Simulation summary

## TiNb15Co16Ge12Si4 (I-43m)
r2SCAN meta-GGA results
average vacancy-set energy: 2.85 eV

## Ir2MnTa (P4/mmm)
r2SCAN meta-GGA results
average vacancy-set energy: 2.04 eV

## AlGa2Fe6 (C2/m)
r2SCAN meta-GGA results
average vacancy-set energy: 1.44 eV

## Al4RuCo3 (R-3m)
r2SCAN meta-GGA results
average vacancy-set energy: 1.84 eV